DFT results

Q: What does the study of a defect (r2SCAN+rVV10, against HSE06's band edges) give for a H interstitial defect in CdBe4Te5 (space group Imm2, #44)?
A: The defect formation energy (DFE) with EF at the center of the band gap, under defect-favoring growth conditions is 1.45 eV.

Q: What does the study of a defect (r2SCAN+rVV10, against HSE06's band edges) give for a H interstitial defect in Cd2RuCl6 (space group C2/m, #12)?
A: The defect formation energy (DFE) with EF at the center of the band gap, under defect-favoring growth conditions is 1.58 eV.